Simulation summary

## Pb3STe3Zn (Amm2, #38), (110)-oriented surface, 10.3-Å-thick slab
PET-OMat-S (machine-learned potential) results
surface energy: 0.29 J/m²

## Ge3S3Sc2Te3 (R3m, #160)
rVV10 results
formation energy: -0.76 eV per atom

## Ga3Ti2 (P4/m, #83), (100)-oriented surface, 21.7-Å-thick slab
PET-MAD-S 1.6 (machine-learned potential) results
surface energy: 1.68 J/m²

## In2MnSe6Zr2 (C2/m, #12), (010)-oriented surface, 11.3-Å-thick slab
DFT-PBEsol results
magnetic moment: 0.45 μB per atom

## Ba3NiO4 (R-3c), Cl substituting for O (next to 6 Ba), 1 in 16
r2SCAN+rVV10 results
remark: doubtful: the run may have ended in a false, metastable or unconverged electronic or spin state
largest spin moment on one atom: 1.378 μB

## orthorhombic InS (Pnnm), Sc substituting for In, 1 in 16
DFT (r2SCAN) results
remark: doubtful: it includes the strain energy of another functional's geometry
substitution energy: -1.87 eV

## ordered CdSiAs1.5P0.5 (C2, #5)
DFT-PBEsol results
volume: 22.9 Å³ per atom

## CsNiC2N2Br (I4/mmm)
PBEsol+SOC results
magnetic moment: 0.14 μB per atom

## ordered In0.5Ga0.5Sb (Pm, #6), neutral missing antimony atom (site 1 of 6), 24-atom supercell, elemental reference states
DFT (r2SCAN) results
formation energy: 2.60 eV

## CrPdAu2 (P4/mmm)
SevenNet-l3i5 (machine-learned potential) results
remark: doubtful: it relaxed to a cell whose proportions differ from the given one's by over 8%
shear modulus (Hill average): 36.97 GPa
Young's modulus (Hill average): 101.8 GPa
elastic constant C11: 176.8 GPa
elastic constant C12: 102.7 GPa
elastic constant C13: 131.6 GPa
elastic constant C33: 158.8 GPa

## GdGe2Pd2 (Fmmm, #69)
BEEF-vdW results
magnetic moment: 1.41 μB per atom

## AgBaSbSe3 (P2_1/m, #11), (001)-oriented surface, 9.0-Å-thick slab
DFT (r2SCAN) results
ionization energy: 5.54 eV

## BaHfAs2 (P63/mmc), (11-20) surface, 4.0 Å film
hybrid DFT (HSE06) results
remark: doubtful: it includes the strain energy of another functional's geometry
surface energy: 0.54 J/m²

## CaMnOS (Cmc2_1, #36), (100)-oriented surface, 9.4-Å-thick slab
DFT (r2SCAN) results
remark: not the ground state
ionization energy: 3.81 eV

## AlMn5 (Cmmm, #65), (100)-oriented surface, 3.9-Å-thick slab
DFT-PBEsol results
remark: doubtful
mean distance to the nearest neighbour: 2.335 Å
distance between the film's outermost nuclei: 2.413 Å
shortest distance between two atoms: 2.211 Å

## IrNi2Sc4Zn (R-3m, #166), neutral antisite zinc on the iridium sublattice, cell size N_atoms = 32
DFT-PBEsol results
density of states within about 0.4 eV of the Fermi level: 0.688 states/eV per atom